Computed values

| Formula | System | Method | Remark | Adsorption energy (negative if bound) [eV] |
|---|---|---|---|---|
| acetylacetone (enol) adsorbed on bare monoclinic HfO2(-111) | coverage 0.76 per nm², intact | ωB97M-V//r2SCAN+rVV10 | at best metastable, as a reacted form is lower in r2SCAN+rVV10 | -2.46 |